Simulation summary

* HCHO(ads) on RuAl(110) with Al/Ru termination: rev-vdW-DF2 ΔE_ZPE,ads 0.03 eV, q_Bader(ads) -0.87 e, adsorption-induced work function shift Δφ for a surface area of 1.01 nm² per adsorbate -0.15 eV, wavenumber of the stiffest harmonic adsorbate mode 2967 1/cm
* the product complex of the gas-phase ligand exchange Mo((CH3)3CN)2(N(CH3)2)2 + SiH2Cl2 → MoH((CH3)3CN)2(N(CH3)2) + SiHCl2N(CH3)2, singlet: ωB97M-V//ωB97X-D3(BJ) (remark: not checked against measurements) H − H(separated reactants) at 298 K -80.2 kJ mol⁻¹
* GaF3(01-12) at its fivefold site, ligand transfer F* + Ga(NMe2)3 → NMe2* + GaF(NMe2)2, which hands NMe2 to a top Ga atom (originally bonded to 5 F), 2.01 nm² cell: HSE06-D3(BJ)//r²SCAN+rVV10 (remark: r2SCAN+rVV10 missed its lab check on barriers; a higher saddle may lie on the way; a lower path may exist; other bonds change too; the saddle may be that of another motion) highest overall barrier between any state and a later state, with the desorption step counted 2.79 eV
* substitutional Si on Ta sites at the (101̄2) twin boundary of WC-type TaN, energetically preferred site, 0.69 nm² of boundary area per solute atom: r2SCAN shortest Si–N interatomic distance involving the solute 1.89 Å, QTAIM charge of the Si solute 0.74 e, Voronoi polyhedral volume of the Si solute atom 13.7 Å³
* Nb₂O₅ (amorphous), reaction Nb-O + HBr → Nb-Br + H-O of one molecule with one Nb-O bond, single site chosen for a low-energy product: bond length 2.15 Å, Nb under attack bound to 6 O, departing O bound to 3 Nb with angles of 100° and 103° to that bond: r²SCAN+rVV10 (remark: this method missed its lab check on reaction energies; a learned potential made the glass; other bonds change too; the search is unsure in glasses with a metal; the molecule splits at another bond first; the attacked bond doesn't fully break) ΔE_rxn (vs. free molecule + empty glass, negative = favourable) -0.81 eV
* rutile magnesium difluoride, substitutional bismuth impurity at the magnesium site: DD-RSH-CAM minimum Bi–F interatomic distance in charge state +3 1.93 Å, Δr(Bi) from the lattice site, q = +3 0.01 Å, minimum Bi–F interatomic distance in charge state +2 2.06 Å, Δr(Bi) from the lattice site, q = +2 0.03 Å, minimum Bi–F interatomic distance in charge state +1 2.20 Å, Δr(Bi) from the lattice site, q = +1 0.15 Å
* nickel disilicide (Fm3̄m), neutral silicon vacancy, chemical potentials bounded by the elemental phases or spontaneous vacancy formation, competing compounds not considered: r2SCAN (remark: not checked against measurements) E_f (Ni-rich) 0.00 eV, E_f (Si-rich) 0.17 eV
* gas-phase protolysis Mo((CH3)3CN)2Cl2 + HI → Mo((CH3)3CN)2ClI + HCl: transition-state theory with Eckart tunneling on PW6B95-D3(BJ)//ωB97X-D3(BJ) (remark: the same calculation in ωB97M-V missed its lab check on rates) log10 k at 100 °C (high-pressure limit, k in cm³ molecule⁻¹ s⁻¹) -17.7, log10 k at 200 °C (high-pressure limit, k in cm³ molecule⁻¹ s⁻¹) -16.8, log10 k at 300 °C (high-pressure limit, k in cm³ molecule⁻¹ s⁻¹) -16.2, log10 k at 400 °C (high-pressure limit, k in cm³ molecule⁻¹ s⁻¹) -15.7
* RhCl₂(ads) → RhCl(ads) + Cl(ads) on Rh(211) at a P precoverage of 3.7 nm⁻², in-plane cell area 1.07 nm²: harmonic transition-state theory on RPBE//rev-vdW-DF2 base-10 logarithm of the forward reaction rate constant in s⁻¹ at 200 °C 12.0, base-10 logarithm of the forward reaction rate constant in s⁻¹ at 300 °C 12.1, base-10 logarithm of the forward reaction rate constant in s⁻¹ at 400 °C 12.1, log10(k_rev/s⁻¹) at 300 °C, per site at unit coverages 7.0
* bare Si(100), with buckled dimers (p(2×2)), N atom (bonded to 2 C and Zr) of intact adsorbed ZrCp(NMe2)3, coverage 0.85 per nm²: r²SCAN ΔSCF on r²SCAN+rVV10 geometries (remark: not checked against measurements; partly dissociated, with a bond stretched by over 18%) nitrogen 1s core-level binding-energy shift relative to gas-phase CpZr(NMe2)3 N bonded to 2 C and Zr, averaged over 3 atoms 0.41 eV, initial-state part of the N 1s shift (relative to N bonded to 2 C and Zr in gaseous ZrCp(NMe2)3, a mean over 3 such atoms) 2.06 eV, final-state (screening) part of the N 1s shift (relative to N bonded to 2 C and Zr in gaseous ZrCp(NMe2)3, a mean over 3 such atoms) -1.65 eV
* amorphous In2O3, O atom (bonded to 3 In; 3.42 Å from the defect) at interstitial H (charge +1; as a hydroxyl; nearest metals In at 2.6 Å, In at 2.7 Å, In at 2.8 Å, In at 2.9 Å and In at 2.9 Å): HSE06 on r²SCAN geometries (remark: such values missed their lab check; a learned potential made the glass) ¹⁷O C_Q 6.52 MHz
* near-interface Ti_Al in an a-Al₂O₃/a-InGa₃Zn₂O₈ stack, 0.0 Å deep in the a-InGa₃Zn₂O₈ layer measured from interface 1, bonded to 5 O: HISS (remark: one site in one model; one charge is only metastable; the glass itself may hold the carrier) thermodynamic transition level ε(+1/0) relative to the valence band maximum of amorphous InGa₃Zn₂O₈ 3.98 eV